First-principles data

| formula | symmetry | system | functional | remark | result |
|---|---|---|---|---|---|
| Si (silicon) | - | complex of substitutional aluminum and a chromium interstitial defect, charge 0, spin 5/2, about C3v symmetry, nucleus: Si with 4 Si at 2.32 to 2.41 Å and 1 Cr at 2.50 Å, 2.5 Å from the atom with the most spin, mean of 3 alike | PBEsol on HSE06 geometries | - | integrated spin magnetization in the atom's Voronoi volume 0.119 electrons |
| GaAs (gallium(III) arsenide) | - | arsenic vacancy defect, charge 0, spin 1/2, about Cs symmetry, nucleus: Ga with 3 As at 2.50 to 2.63 Å and 1 Ga at 2.90 Å, 3.59 Å from the atom with the most spin, mean of 2 alike | DD-PBE0 on HSE06 geometries | this charge is never the stable one | integrated spin magnetization in the atom's Voronoi volume 0.045 electrons |
| 4H-silicon carbide | P6$_3$mc, no. 186 | complex of a fluorine substitutional on carbon and a phosphorus substitutional on silicon, 4H polytype, charge +1, spin 1/2, on the hexagonal site of Si and the quasi-cubic site of C, about C1 symmetry, nucleus: Si with 4 C at 1.88 to 1.91 Å, 3.09 Å from the atom with the most spin | PBEsol on HSE06 geometries | - | integrated spin magnetization in the atom's Voronoi volume 0.012 electrons |
| quartz (silicon dioxide) | P3$_2$21, no. 154 | complex of a phosphorus substitutional on silicon and an oxygen vacancy defect, charge 0, spin 1/2, about C1 symmetry, nucleus: Si with 3 O at 1.64 Å, with the most spin | PBEsol on HSE06 geometries | - | integrated spin magnetization in the atom's Voronoi volume 0.389 electrons |
| beta-silicon nitride | P6$_3$/m, no. 176 | complex of a carbon substitutional on silicon and a hydrogen interstitial defect, charge 0, spin 1/2, about Cs symmetry, nucleus: Si with 4 N at 1.72 to 1.77 Å, 2.79 Å from the atom with the most spin, mean of 2 alike | hybrid DFT (HSE06) | this charge is never the stable one | integrated spin magnetization in the atom's Voronoi volume 0.012 electrons; spin-up minus spin-down p occupation in the atom's PAW sphere 0.002 electrons; d-orbital spin population in the atom's PAW sphere 0.004 electrons |
| monoclinic HfO2 | P21/c | Si on Hf's site next to interstitial N, charge 0, spin 1/2, about C1 symmetry, nucleus: Hf with 6 O at 2.03 to 2.21 Å and 1 N at 2.32 Å, 2.32 Å from the atom with the most spin | r²SCAN on HSE06 geometries | this charge is never the stable one | integrated spin magnetization in the atom's Voronoi volume -0.002 electrons |
| zinc-blende SiGe | F-43m | P on Ge's site next to a vacancy of Si, an ordered alloy, charge -1, spin 1, about C3v symmetry, nucleus: Ge with 3 Si at 2.41 to 2.43 Å, with the most spin, mean of 3 alike | r²SCAN on HSE06 geometries | the ground state is unsure | integrated spin magnetization in the atom's Voronoi volume 0.290 electrons |
| rutile SnO2 | P42/mnm | vacancy of O, charge +1, spin 1/2, about C2v symmetry, nucleus: Sn with 6 O at 2.05 to 2.09 Å, 3.7 Å from the atom with the most spin, mean of 4 alike | PBEsol on HSE06 geometries | - | integrated spin magnetization in the atom's Voronoi volume 0.006 electrons |
| α-aluminium oxide | R$\bar{3}$c, no. 167 | complex of a germanium substitutional on aluminum and an aluminum vacancy defect, charge +1, spin 3/2, about C3 symmetry, nucleus: Al with 6 O at 1.79 to 2.04 Å, 1.94 Å from the atom with the most spin, mean of 3 alike | hybrid DFT (HSE06) | a state with opposed spins is lower; the ground state is unsure | integrated spin magnetization in the atom's Voronoi volume -0.006 electrons; PAW-sphere s spin population of the atom -0.002 electrons; spin-up minus spin-down p occupation in the atom's PAW sphere -0.003 electrons; d-orbital spin population in the atom's PAW sphere -0.001 electrons |
| ordered Hf$_{0.5}$Zr$_{0.5}$O$_2$ | Pc, no. 7 | complex of a hafnium vacancy defect and an oxygen vacancy defect, polar orthorhombic phase, Hf and Zr in alternate (001) planes, charge -3, spin 1/2, on the O site with 2 Hf and 1 Zr at a mean 2.11 Å, about C1 symmetry, nucleus: Hf with 6 O at 2.02 to 2.23 Å, 3.54 Å from the atom with the most spin | hybrid DFT (HSE06) | - | integrated spin magnetization in the atom's Voronoi volume 0.199 electrons; PAW-sphere s spin population of the atom 0.003 electrons; spin-up minus spin-down p occupation in the atom's PAW sphere 0.006 electrons; d-orbital spin population in the atom's PAW sphere 0.077 electrons |
| wurtzite AlN | P63mc | C on N's site, charge +1, spin 1, about C1 symmetry, nucleus: Al with 3 N at 1.86 to 1.89 Å and 1 C at 1.97 Å, 1.97 Å from the atom with the most spin | DD-PBE0 on HSE06 geometries | - | integrated spin magnetization in the atom's Voronoi volume 0.007 electrons |
| HfSiO$_4$ (hafnium orthosilicate) | I4$_1$/amd, no. 141 | complex of an oxygen vacancy defect and a hydrogen interstitial defect, charge -2, spin 1/2, about C1 symmetry, nucleus: Hf with 1 H at 2.02 Å and 7 O at 2.09 to 2.33 Å, 3.13 Å from the atom with the most spin | PBEsol on HSE06 geometries | - | integrated spin magnetization in the atom's Voronoi volume 0.172 electrons |
| Si$_2$N$_2$O (disilicon dinitride oxide) | Cmc2$_1$, no. 36 | nitrogen-on-oxygen antisite defect, charge 0, spin 1/2, about Cs symmetry, nucleus: Si with 1 O at 1.62 Å and 3 N at 1.72 to 1.73 Å, 3.14 Å from the atom with the most spin, mean of 2 alike | DD-PBE0 on HSE06 geometries | - | integrated spin magnetization in the atom's Voronoi volume 0.000 electrons |
| Ge (germanium) | - | interstitial germanium, at the measured lattice, charge +1, spin 1/2, about Cs symmetry, nucleus: Ge with 4 Ge at 2.41 to 2.44 Å, 7.33 Å from the atom with the most spin | r²SCAN on HSE06 geometries | this charge is never the stable one | integrated spin magnetization in the atom's Voronoi volume 0.029 electrons |
| GaN (gallium(III) nitride) | - | iron substitutional on gallium, charge -1, spin 2, about Cs symmetry, nucleus: Fe with 4 N at 2.03 to 2.06 Å, part of the defect and with the most spin | r²SCAN on HSE06 geometries | - | integrated spin magnetization in the atom's Voronoi volume 3.544 electrons |
| anatase TiO2 | I41/amd | Fe on Ti's site, charge -1, spin 5/2, about D2d symmetry, nucleus: Ti with 6 O at 1.90 to 2.00 Å, 3.03 Å from the atom with the most spin, mean of 4 alike | r²SCAN on HSE06 geometries | - | integrated spin magnetization in the atom's Voronoi volume 0.007 electrons |